Simulation summary

formula  theory  d(C–H) at the transition state for the bond being cleaved [Å]  magnitude of the imaginary frequency at the transition state in the rigid-slab approximation [cm⁻¹]  net Bader charge on the adsorbate in the activated complex [e]  ΔE$_{ZPE}$‡ for the forward reaction [eV]
Ru(CH$_{2}$CHCHCH$_{2}$)(CO)$_{3}$(a) → Ru(CH$_{2}$CHCHCH)(CO)$_{3}$(a) + H(a) on the Ru(0001) facet  rev-vdW-DF2  1.58  841  -1.24  -0.14